Sc5IrNi4 [P4/mmm] by PET-OMat-S (machine-learned potential) => cell volume per atom 16 Å³/atom
Ta₄Nb₅ intermetallic [P3̄m1], Mn_Ta (next to 8 Nb), on 1 of 16 sublattice sites by r2SCAN => substitutional energy 0.6 eV
titanium tungsten cobalt germanide (Ti₂WCo₃Ge₃) [Amm2], (010) face, film thickness 5.2 Å by HSE06 => near-Fermi-level density of states (DOS, window half-width ≈ 0.2 eV) 0.209 states/eV per atom, spin polarization near the Fermi level 89.01 %, largest single-site spin moment (m_max) 1.856 μB
barium hafnium oxide (Ba₄Hf₃O₁₀) [I4/mmm] by r²SCANh => calculated largest gap near E_F 5.021 eV, calculated gap between the highest occupied and lowest unoccupied levels 5.021 eV
TaPt₄ intermetallic [I4/m] by EAM (force field) => cell volume per atom 16 Å³/atom
ordered Al₀.₂₅In₀.₇₅As₀.₂₅Sb₀.₇₅ [Cm] by PBEsol => incompressibility 48 GPa
InGaPAs [Pmm2], (010) surface, 10.2 Å film by HISS (remark: doubtful: it includes the strain energy of another functional's geometry) => surface energy σ 0.7 J/m^2
PdPtSe₂O₆ [P1̄] by rev-vdW-DF2 => m_e* 1.46 m_e
Si₇GeSn₆ [Imm2] by MS-B86bl => calculated gap between the highest occupied and lowest unoccupied levels 0.050 eV
YSc₂Al intermetallic [P4mm], (110) face, film thickness 4.7 Å by r2SCAN => WF 3.1 eV
Ni₂AuIn₄ intermetallic, (101̄1) slab, thickness ≈ 7 Å, indices referred to the ordered cell, Ag substituted for the outermost In by PBEsol+DMFT => long-time d-shell moment in the paramagnet (maximum over sites) 0.079 μB, largest instantaneous d-shell magnetic moment 0.947 μB, quasiparticle mass enhancement 1/Z 1.189
niobium iridium sulfide (Nb₂IrS₆) [C2/m], 2D form, 1L by r²SCAN+D3(BJ) (remark: doubtful) => WF 5.1 eV